transition-state theory on r2SCAN+rVV10 run on amorphous HfO2 film surface with an areal OH density of 6.7/nm², reaction [C2H5S]* + HfCp(NMe2)3 → NMe2* + [C2H5S]Hf(C5H5)(NMe2)2 (HfCp(NMe2)3 = (cyclopentadienyl)tris(dimethylamido)hafnium) at a full inhibitor layer of ethanethiol (bound by EtSH + OH* → C2H5S* + H2O; 3.3 per nm²), less one molecule per cell,, A = 1.19 nm², P = 10 Pa (remark: not checked against measurements; one patch of a glass that a learned potential made; the separated products may be too high; with estimated vibrations) finished: Arrhenius activation energy of desorption of the gaseous product (250 °C) = 1.10 eV, log10 of the prefactor of desorption of the gaseous product in s⁻¹ (250 °C) = 23.3, log10 of the rate constant of desorption of the gaseous product in s⁻¹ (250 °C) = 12.7
ωB97M-V//r2SCAN+rVV10 run on alpha-cristobalite SiO2(101) with 4.9 surface hydroxyls per nm² present as single silanols, MoO2Cl2 adsorbed on a full inhibitor layer of (dimethylamino)trimethylsilane (bound by SiMe3(NMe2) + H* → SiC3H9* + C2H7N; 2.5 per nm²), in-plane cell area 1.63 nm² (remark: not checked against measurements) finished: molecular adsorption energy (negative if bound) = -0.42 eV
rev-vdW-DF2//r2SCAN+rVV10 run on clean ruthenium (0001) surface, reaction [C6H15O3Si]* + Ru(EtCp)2 → EtCp* + [C6H15O3Si]Ru(EtCp)* (Ru(EtCp)2 = bis(ethylcyclopentadienyl)ruthenium) at a full inhibitor layer of trimethoxy(propyl)silane (bound by Si(nPr)(OMe)3 → SiC6H15O3* + ½ H2; 1.9 per nm²), in-plane cell area 1.57 nm² (remark: not checked against measurements; a higher saddle may lie on the way) finished: transition-state energy (relative to the separated reactants) = 3.29 eV, activation barrier (from the adsorbed state) = 4.04 eV
rev-vdW-DF2 run on the transition state for diffusion of B into the stepped Mo(321) surface, 1.8 B atoms/nm², between its most stable site on the surface and that up to 2.15 Å deep finished: vibrational frequency of B in the fixed host (lower of two modes across the path) = 507 cm⁻¹, vibrational frequency of B in the fixed host (higher of two modes across the path) = 741 cm⁻¹
r2SCAN run on Mo at the Σ9 (114)[1-10] symmetric tilt grain boundary in bcc W, one solute atom per 0.85 nm² (remark: only its sign was checked against measurements) finished: Rice-Wang change in the work of separation per solute atom (negative if embrittling) (solute left where the cleavage finds it) = -0.07 eV, change in the work of separation per area (solute left where the cleavage finds it) = -0.01 J/m²
r2SCAN+rVV10//rev-vdW-DF2 run on RhCl(PF3)2* → Rh(PF3)2* + Cl* on Rh(111) precovered with 12.7 H/nm², slab cell with a surface area of 1.57 nm² (remark: the same calculation in rev-vdW-DF2 missed its lab check on clean surfaces' barriers; the slab's lower magnetic state isn't used) finished: activation barrier from the adsorbed reactant = 0.27 eV, energy of the transition state relative to the gas-phase reactant = -3.03 eV, energy of the transition state less that on the clean surface, both relative to the gas = 0.63 eV
HSE06 run on β-Ga2O3 in C2/m, No. 12, Mg-vacancy pair (MgGa–VO), charge 0, spin 1/2, on the O site with 3 Ga at a mean 1.91 Å and the Ga site with 6 O at a mean 2.00 Å, about C1 symmetry, nucleus: Ga with 3 O at 1.84 to 1.87 Å, with the most spin (remark: this charge is never the stable one) finished: quadrupole coupling eQVzz/h of ⁶⁹Ga = 18.6 MHz, field-gradient asymmetry η = 0.56, net spin on the atom (in its Voronoi cell) = 0.482 electrons, net s spin on the atom (in its PAW sphere) = 0.126 electrons, net p spin on the atom (in its PAW sphere) = 0.124 electrons, net d spin on the atom (in its PAW sphere) = 0.007 electrons
HSE06 run on monoclinic ZrO2 in P2_1/c, No. 14, La at the Zr position (LaZr), charge +2, spin 3/2, about C1 symmetry, nucleus: O with 3 Zr at 2.14 to 2.20 Å, 1 La at 2.38 Å and 1 O at 2.39 Å, 2.39 Å from the atom with the most spin (remark: a lower, rearranged state exists) finished: isotropic ¹⁷O hyperfine coupling a = -2.38 MHz, axial ¹⁷O hyperfine coupling b (A∥ = a + 2b) = -3.44 MHz, net spin on the atom (in its Voronoi cell) = 0.056 electrons, net s spin on the atom (in its PAW sphere) = 0.001 electrons, net p spin on the atom (in its PAW sphere) = 0.052 electrons
HSE06 + one-dimensional multiphonon theory run on Ga1 In1 O4 Zn1 in P2/m, No. 10, Ga-vacancy pair (GaZn–VO), ordered cation arrangement, at the O site with 2 Ga and 2 Zn nearest neighbours, mean distance 1.99 Å, net magnetization 1 μB in charge state +2 and 0 μB in charge state +1, metastable structure in charge state +2 (remark: one charge is never the lowest (negative U); the pair isn't bound at some charges; depends on where the coupling is taken; such values missed their lab check badly, and real capture can be far faster) finished: direct multiphonon capture cross-section at 300 K (hole capture at charge +1) = 1.8e-19 cm², direct multiphonon capture cross-section at 150 K (hole capture at charge +1) = 1.4e-20 cm², direct multiphonon capture cross-section at 450 K (hole capture at charge +1) = 5.5e-19 cm², direct multiphonon capture coefficient at 300 K (hole capture at charge +1) = 1.4e-12 cm³/s, activation energy of the capture cross-section near 300 K (hole capture at charge +1) = 0.08 eV
ωB97M-V//ωB97X-D3(BJ) run on SiH3N⁺ (isomerized) + SiH3 + 2e⁻ channel in electron-impact ionization of gas-phase NSi2H6, parent molecule: disilylaminyl radical (remark: not checked against measurements) finished: thermochemical threshold energy at 0 K = 11.04 eV
r2SCAN-D4//PBE0-D3(BJ) run on the gas-phase reaction [MoCl5]2 → 2 MoCl5 (remark: not checked against measurements; a ground state's spin is unsure) finished: dissociation enthalpy at 298 K = 51.9 kJ/mol
scalar-relativistic r2SCAN run on isolated neutral Y–Y atom pair, most stable electronic state found finished: energy of the next electron configuration found above the lowest (1.5 Å apart) = 0.74 eV, energy of the next electron configuration found above the lowest (1.6 Å apart) = 0.49 eV, energy of the next electron configuration found above the lowest (1.8 Å apart) = 0.11 eV, energy of the next electron configuration found above the lowest (2 Å apart) = 0.13 eV, energy of the next electron configuration found above the lowest (2.2 Å apart) = 0.05 eV, energy of the next electron configuration found above the lowest (2.4 Å apart) = 0.01 eV
r2SCAN+rVV10 on rescaled rev-vdW-DF2 geometries run on Ta in place of one Nb atom 0.7 Å below the Si-terminated NbSi2(10-12) surface (remark: the same calculation in rev-vdW-DF2 missed its lab check on pure metals) finished: substitution energy (Ta taken from solid Ta, Nb returned to solid Nb) = 0.28 eV, segregation energy (from the like site 4.1 Å deep, negative if this site is favored) = 0.07 eV
transition-state theory on r2SCAN+rVV10 run on clean C54-TiSi2(001), reaction Hf(NMe2)4 → C8H23HfN4* + H* (by C-H scission; Hf(NMe2)4 = tetrakis(dimethylamido)hafnium), A = 1.57 nm², P = 10 Pa (remark: this method missed its lab check on sticking probabilities; the slab has a lower form; with estimated vibrations) finished: Arrhenius activation energy of the reaction from the adsorbed state (250 °C) = 0.97 eV, log10 of the prefactor of the reaction from the adsorbed state in s⁻¹ (250 °C) = 12.7, log10 of the rate constant of the reaction from the adsorbed state in s⁻¹ (250 °C) = 3.3, log10 of the reverse rate constant in s⁻¹ (250 °C) = 9.7, log10 of the reaction probability per collision (250 °C) = 0.0
r2SCAN run on In-Zn-O in the amorphous phase (In:Zn at. ratio 1:2), O atom (bonded to 2 In and 2 Zn; 3.42 Å from the defect) at interstitial H (charge -1; as a hydroxyl; nearest metals In at 2.6 Å, Zn at 2.7 Å, In at 2.8 Å, Zn at 2.8 Å and Zn at 2.9 Å) (remark: not checked against measurements; a learned potential made the glass; metals trap two of the electrons, and in HSE06 such forms are almost never as stable as charge +1; includes a lasting rearrangement of the glass; without the cell's charged background, about 0.2 eV higher per unit of positive charge; with the core hole its sign may differ) finished: initial-state O 1s binding-energy shift (relative to its element's mean in the defect-free film) = 0.23 eV, initial-state O 1s binding-energy shift (relative to the same atom without the defect) = 0.00 eV
HSE06-D3//r2SCAN+rVV10 run on N2O adsorbed on the fluorinated wurtzite ZnO(10-10) surface with a surface F density of 11.9 nm⁻², molecularly adsorbed at 0.75 per nm² (remark: not checked against measurements; the surface is metastable, as it has a lower form) finished: adsorption energy (negative if bound) = -0.27 eV
r2SCAN with HSE06 band edges run on O6 Pb2 Ti1 Zr1 in R3m, No. 160, W at the Pb position (WPb), lattice site of multiplicity 3 and Wyckoff letter a, bonded to 9 O, bond lengths averaging 2.77 Å (remark: a charge may not be stable) finished: zero phonon line (hole capture at charge +3) = 2.36 eV, relaxation energy (hole capture at charge +3) = 1.07 eV, emission width at 300 K (hole capture at charge +3) = 0.65 eV
HSE06 on r2SCAN geometries run on amorphous In-Ga oxide (In:Ga = 1:2), O atom (bonded to 3 Ga; 3.39 Å from the defect) at interstitial H (charge -1; as H on metal; nearest metals In at 1.9 Å, In at 1.9 Å, Ga at 2.7 Å, Ga at 2.8 Å and Ga at 3.3 Å) (remark: such values missed their lab check; a learned potential made the glass; usually not the lowest form at this charge) finished: quadrupole coupling C_Q of ¹⁷O = 5.37 MHz
r2SCAN run on As on Si sites at the (211) twin boundary in C11b WSi2, solute swapped for a Si atom 3.4 Å from the plane of the boundary, one per 0.85 nm² of boundary area (remark: not checked against measurements) finished: segregation energy from a substitutional site in bulk WSi2 (negative if bound) = -0.08 eV
r2SCAN with HSE06 band edges run on ordered In0.125Al0.875N in Cm, No. 8, interstitial Na atom (Na_i), atomically ordered alloy, each species in equilibrium with its pure elemental phase (remark: a lower state may be missing; not checked against measurements) finished: formation energy with Fermi level in mid gap = 3.35 eV, most stable charge with Fermi level in mid gap = 1 e
HSE06 run on polar orthorhombic ZrO2 whose cation sites are 3.12% Ga and 3.12% Sc, with 1.56% of the O sites vacant to compensate, relaxed lattice parameters and positions (zero stress), one Zr30GaScO63 SQS, no configurational averaging (remark: not checked against measurements) finished: lattice constant a = 5.257 Å, lattice constant b = 5.051 Å, lattice constant c = 5.084 Å
HSE06 run on diamond cubic Si in Fd-3m, In on Si's site, charge 0, spin 1/2, about Cs symmetry, nucleus: Si with 3 Si at 2.33 Å and 1 In at 2.60 Å, with the most spin (remark: the cell is far too small for this state) finished: net spin on the atom (in its Voronoi cell) = 0.158 electrons, net s spin on the atom (in its PAW sphere) = 0.004 electrons, net p spin on the atom (in its PAW sphere) = 0.064 electrons, net d spin on the atom (in its PAW sphere) = 0.002 electrons
ωB97X-D3(BJ) run on gaseous SnCl3(NH2)⁺, doublet, cation of: amidotrichlorotin finished: Sn-Cl distance (center to ligand) = 2.241 Å, Sn-N distance = 2.201 Å, smallest Cl-Sn-Cl angle = 117 degrees, largest Cl-Sn-Cl angle = 118 degrees, smallest Cl-Sn-N angle = 99 degrees, largest Cl-Sn-N angle = 100 degrees
PBEsol on rescaled r2SCAN geometries run on Al3 Nb1 in I4/mmm, No. 139, interstitial F atom (F_i), energetically preferred site, F with 2 Al and 1 Nb neighbors, HF as the F source, H2 released (remark: not checked against measurements) finished: solution energy (without zero-point energy) = 2.26 eV, solution energy (with zero-point energy from r2SCAN) = 2.21 eV
r2SCAN on HSE06 geometries run on beta-Si3N4, interstitial C atom (C_i), charge 0, spin 1, about Cs symmetry, nucleus: Si with 3 N at 1.71 to 1.74 Å and 1 C at 1.86 Å, 2.35 Å from the atom with the most spin finished: net spin on the atom (in its Voronoi cell) = 0.055 electrons
HSE06 run on interstitial oxygen in amorphous indium gallium zinc oxide (In:Ga:Zn = 2:1:2), site with a peroxide configuration at q = 0, one O bonded to two Zn (1.94, 1.95 Å), the other to Ga (1.90 Å) and Zn (2.10 Å), EF at the CBM, referenced to ½O2 (remark: a learned potential made the glass; not checked against measurements, and a related check on crystals missed; one site in one model) finished: formation energy (charge 0) = 0.75 eV, formation energy (charge -2) = -0.55 eV
ωB97M-V//ωB97X-D3(BJ) run on S⁻ formation from gas-phase SbS⁻ by Sb atom loss (remark: not checked against measurements) finished: dissociation energy at 0 K = 3.24 eV
PBEsol + Boltzmann transport with a constant relaxation time run on Ca2 In1 N1 in Cmcm, No. 63, r²SCAN meta-GGA geometry, axes labelled b, c, a from longest to shortest (remark: the same calculation in r2SCAN missed its lab check on Hall coefficients for a constant mean free path; so anisotropic that a polycrystal's value can lie far from the mean; numerically unsure, as it hardly conducts in one direction) finished: ordinary weak-field Hall coefficient at 295 K (negative if electron-like) (field along a) = 4.26 ×10⁻¹⁰ m³/C, ordinary weak-field Hall coefficient at 295 K (negative if electron-like) (field along b) = 4.62 ×10⁻¹⁰ m³/C, ordinary weak-field Hall coefficient at 295 K (negative if electron-like) (field along c) = 0.157 ×10⁻¹⁰ m³/C, ordinary weak-field Hall coefficient at 295 K (negative if electron-like) (averaged over directions) = 3.02 ×10⁻¹⁰ m³/C
r2SCAN run on non-crystalline In2O3, In atom (bonded to 5 O; to 6 O without the defect; 2.40 Å from the defect) at an O vacancy holding two H (charge +2; as one H on metal and a hydroxyl; the missing O was bonded to 4 In; nearest metals In at 2.0 Å, In at 2.3 Å, In at 2.4 Å, In at 3.0 Å and In at 3.7 Å) (remark: not checked against measurements; a learned potential made the glass; without the cell's charged background, about 0.2 eV higher per unit of positive charge; with the core hole its sign may differ) finished: initial-state In 1s binding-energy shift (relative to its element's mean in the defect-free film) = 0.16 eV, initial-state In 1s binding-energy shift (relative to the same atom without the defect) = 0.14 eV
r2SCAN-D4//ωB97X-D3(BJ) run on appearance of N⁺ from gaseous BrCN under electron impact (co-products: CBr + 2 e⁻), parent molecule: cyanogen bromide finished: thermochemical threshold energy at 0 K = 22.62 eV
ωB97M-V//ωB97X-D3(BJ) run on gas-phase dissociation Al(vinyl)2⁺ → Al(vinyl)⁺ + C2H3 (remark: not checked against measurements) finished: dissociation energy at 0 K = 3.80 eV
r2SCAN+rVV10 run on Hf(OEt)4 adsorbed on Si0.5Ge0.5(100)-(2×1), with one H on each dimer atom, molecularly adsorbed at 0.41 per nm² (remark: not checked against measurements; one random arrangement of the alloy; counts from the monomer, though the vapour can be largely dimers; at best metastable, as a reacted form is lower in r2SCAN+rVV10) finished: adsorption energy (negative if bound) = -0.71 eV